Q: What does r2SCAN+rVV10 give for NaTlIn2Se4 in R-3m?
A: The bulk modulus K is 48 GPa.

Task: estimate the HSE06 result for trigonal PtBaTeO6 in P312, No. 149.
Answer: calculated band gap 4.04 eV

Q: What does r2SCAN give for triclinic Ni2CdSm4CaO12 in P-1, No. 2 (remark: 4f moments left out)?
A: The net spin moment is 0.00 μB per atom.

Q: What does r2SCAN give for rhombohedral HfV3O6 (hafnium vanadium oxide) in R3, No. 146 (remark: the magnetic order is undecided)?
A: The net spin moment is 0.00 μB per atom.

Task: estimate the r2SCAN+U+rVV10 result for orthorhombic CuSeO4 in Pnma, No. 62.
Answer: maximum local magnetic moment 0.75 μ_B, saturation magnetisation μ_0M_s 0.00 T and ferromagnetic stabilization energy relative to the lowest competing magnetic order -7 meV per magnetic atom
As measured, it has an ordered moment of 0.9 μB (for Cu, 7.2 K).

Task: estimate the r2SCAN+U result for Cu2Ga4O7 in C2/m.
Answer: calculated band gap 1.26 eV

Q: What does r2SCAN+rVV10 give for rhombohedral Ba4N2I in R-3m, No. 166?
A: The bulk modulus K is 28 GPa.

Task: estimate the r2SCAN+rVV10 result for hexagonal Sn6Mg2Na4B9N9Se16 in P-6m2, No. 187.
Answer: bulk modulus K 49 GPa

Task: estimate the HSEsol result for triclinic Zn14Cd7Mg13GeSe35 in P1, No. 1.
Answer: formation energy per atom -0.99 eV per atom

Task: estimate the PBEsol result for orthorhombic YTi3TaN5 (yttrium titanium tantalum nitride) in Pmmn, No. 59.
Answer: elastic shear modulus 152 GPa and modulus of elasticity 383 GPa

Q: What does r2SCAN+rVV10 give for the (010) facet of orthorhombic BaAu2Te2 (barium gold telluride) in Fmmm, No. 69?
A: The E_surf is 0.35 J m-2.

Q: What does PBEsol give for cubic Mg4Rh6GaP6 (magnesium rhodium gallium phosphide) in Im-3m, No. 229?
A: The elastic shear modulus is 54 GPa and the modulus of elasticity is 142 GPa.

Q: What does r2SCAN give for orthorhombic Zn3WN4 (zinc tungsten nitride) in Pbca, No. 61?
A: The net spin moment is 0.00 μB per atom.

Q: What does r2SCAN give for the (111) surface of Co3In6Te in I4/mmm?
A: The E_surf is 0.76 J m-2.

Task: estimate the optB86b-vdW result for tetragonal Tl2SrTe2 (thallium strontium telluride) in P4/nmm, No. 129.
Answer: volumetric mass density 7.10 g/cm^3 and E_hull (compound itself excluded from the hull) 62 meV atom⁻¹

Task: estimate the r2SCAN+rVV10 result for K2NaSc9In6Se18 in Cmcm.
Answer: V/N 24.9 Å³/atom

Task: estimate the HSE06 result for tetragonal CaNaSbO4 in P4122, No. 91.
Answer: calculated band gap 4.47 eV

Task: estimate the r2SCAN+U+rVV10 result for triclinic Ti16GdGe15O48 in P1, No. 1.
Answer: V/N 13.4 Å³/atom

Task: estimate the r2SCAN result for the (041) facet of orthorhombic Rh5Ge3 (rhodium germanide) in Pbam, No. 55.
Answer: electron work function 4.81 eV

Task: estimate the r2SCAN result for the orthorhombic Ga3CoSi2O10(110) surface in P21212, No. 18 (on: cation).
Answer: adsorption energy of H2O at a cation site -1.84 eV, adsorption energy of NH3 at a cation site -2.34 eV and E_ads(H2O) − E_ads(NH3) on a metal or metalloid ion 0.50 eV

Q: What does r2SCAN give for MgZrAs2 in P63mc?
A: The formation energy per atom is -1.00 eV per atom.

Q: What does r2SCAN give for neutral V_O in orthorhombic PbLa2ZrO7 (lead lanthanum zirconium oxide) in Imma, No. 74 (O-rich)?
A: The ΔE_f is 2.55 eV.

Q: What does r2SCAN give for neutral V_O in monoclinic Ca2FeAlO6 (calcium iron aluminum oxide) in P21/c, No. 14?
A: The M_tot(with vacancy) − M_tot(pristine) is 1.99 μ_B.

Q: What does r2SCAN give for a neutral O vacancy in Bi3PtGe2O11 in P222?
A: The M_tot(with vacancy) − M_tot(pristine) is 0.91 μ_B.